fcc Cu(111) surface covered by a thin Cu2O layer quenched from the melt (layer areal density 41 atoms/nm², average of 2 samples, 89 Å² in-plane cell) was studied in LAK + Boltzmann transport (remark: the same calculation in r2SCAN missed its lab check; a learned potential made the layer), where its diffuse scattering fraction 1 - p (0 for specular scattering) equals 0.641 and its resistivity increase due to surface scattering times film thickness, per surface, for thick films equals 7.52 μΩ cm nm. the reaction NH2* + O* → NH* + OH* on Mo(111) was studied in harmonic transition-state theory on r2SCAN+rVV10//rev-vdW-DF2 (remark: the same calculation in rev-vdW-DF2 missed its lab check on barriers), where its log10 of the forward rate coefficient in s⁻¹ per surface site at 200 °C, for unit coverages of the reactants equals 5.3, its log10 of the forward rate coefficient in s⁻¹ per surface site at 300 °C, for unit coverages of the reactants equals 6.6, its log10 of the forward rate coefficient in s⁻¹ per surface site at 400 °C, for unit coverages of the reactants equals 7.5 and its log10 of the reverse rate constant in s⁻¹ at 300 °C, per site at unit coverages equals 9.4. A Zn atom (bonded to 5 O; 3.70 Å from the defect) at interstitial H (charge -1; as a hydroxyl; nearest metals Zn at 2.4 Å, Zn at 2.4 Å, Zn at 2.6 Å, Zn at 2.7 Å and In at 2.7 Å) in amorphous In-Ga-Zn-O (In:Ga:Zn = 1:3:6) was studied in r2SCAN (remark: not checked against measurements; a learned potential made the glass; it may ionize in a larger cell; metals trap two of the electrons, and in HSE06 such forms are almost never as stable as charge +1; without the cell's charged background, about 0.2 eV higher per unit of positive charge; with the core hole its sign may differ), where its Zn 1s binding energy shift in the initial-state approximation, relative to the Zn mean in the pristine film equals -0.07 eV and its initial-state contribution to the Zn 1s binding energy shift, referenced to the same atom with no defect present equals 0.02 eV. the reaction IrO(chd)* → IrO* + chd* on Ir(111) (chd: 1,3-cyclohexadiene) was studied in rev-vdW-DF2 (remark: this method puts whole depositions too far uphill), where its ΔE_rxn (species adsorbed separately) equals -0.67 eV.